DFT results

With DFT (PBEsol), we obtain for SnGeSe4 (No. 112) a bulk modulus K of 22 GPa.

Calculations on trinickel aluminide (No. 65) with BEEF-vdW yield a bulk modulus K of 171 GPa. Experiment gives Ni3Al (L1_2, Pm-3m) a bulk modulus of 179.3 GPa.